Computed values

| Compound | Symmetry | System | Method | Remark | Result |
|---|---|---|---|---|---|
| rutile titanium dioxide | P42/mnm, tetragonal | nearest-neighbor Mg_Ti–Mg_Ti pair, charge -1, spin 1/2, about C1 symmetry, nucleus: O with 1 O at 1.32 Å, 2 Mg at 2.03 to 2.25 Å and 1 Ti at 2.56 Å, 1.32 Å from the atom with the most spin | DD-PBE0 on HSE06 geometries | this charge is never the stable one; the sign means little, as η is near 1 | ¹⁷O quadrupolar coupling constant CQ 15.6 MHz |
| monoclinic hafnia | P21/c, monoclinic | nearest-neighbor S_O–S_O pair, charge +1, spin 1/2, on the O site with 3 Hf at a mean 2.08 Å and the O site with 3 Hf at a mean 2.08 Å, about C1 symmetry, nucleus: O with 4 Hf at 2.08 to 2.27 Å, 6.97 Å from the atom with the most spin | r²SCAN on HSE06 geometries | this charge is never the stable one | ¹⁷O quadrupolar coupling constant CQ 0.84 MHz; Voronoi spin population of the atom 0.011 electrons |
| tetragonal STO | I4/mcm, tetragonal | point defect Ir_Ti, charge 0, spin 1/2, about C1 symmetry, nucleus: O with 1 Ir at 1.96 Å, 1 Ti at 1.99 Å and 2 Sr at 2.67 Å, 1.96 Å from the atom with the most spin | r²SCAN on HSE06 geometries | some of the distortion may be the host's own | ¹⁷O quadrupolar coupling constant CQ -5.00 MHz; Voronoi spin population of the atom 0.091 electrons |
| monoclinic ZrO2 | P21/c | Ta on Zr's site, charge 0, spin 1/2, about C1 symmetry, nucleus: O with 3 Zr at 2.17 to 2.25 Å and 1 Ta at 2.23 Å, 2.23 Å from the atom with the most spin | r²SCAN on HSE06 geometries | - | ¹⁷O quadrupolar coupling constant CQ -1.41 MHz; Voronoi spin population of the atom 0.025 electrons |
| alpha-quartz germania | - | point defect Al_Ge, charge 0, spin 1/2, about C1 symmetry, nucleus: O with 1 Al at 1.70 Å and 1 Ge at 1.71 Å, 2.77 Å from the atom with the most spin | r²SCAN on HSE06 geometries | HSE06, which gave the structure, may spread the hole too far | ¹⁷O quadrupolar coupling constant CQ -5.49 MHz; Voronoi spin population of the atom 0.069 electrons |
| β-gallium(III) oxide | - | nearest-neighbor Li_Ga–S_O pair, charge -1, spin 1/2, on the Ga site with 4 O at a mean 1.84 Å and the O site with 3 Ga at a mean 1.91 Å, about Cs symmetry, nucleus: O with 3 Ga at 1.83 to 1.95 Å, 2.96 Å from the atom with the most spin, mean of 2 alike | r²SCAN on HSE06 geometries | this charge is never the stable one | ¹⁷O quadrupolar coupling constant CQ 5.46 MHz; Voronoi spin population of the atom 0.027 electrons |
| α-aluminum oxide | - | nearest-neighbor Ca_Al–N_O pair, charge -1, spin 1/2, about C1 symmetry, nucleus: O with 4 Al at 1.85 to 1.99 Å, 2.59 Å from the atom with the most spin | r²SCAN on HSE06 geometries | - | ¹⁷O quadrupolar coupling constant CQ 2.20 MHz; Voronoi spin population of the atom 0.043 electrons |
| HZO | Pc, monoclinic | nearest-neighbor Ga_Hf–W_Hf pair, polar orthorhombic phase, Hf and Zr in alternate (001) planes, charge -2, spin 3/2, about C1 symmetry, nucleus: O with 1 Hf at 2.03 Å and 2 Zr at 2.03 to 2.15 Å, 2.86 Å from the atom with the most spin | r²SCAN on HSE06 geometries | - | ¹⁷O quadrupolar coupling constant CQ 0.87 MHz; Voronoi spin population of the atom 0.034 electrons |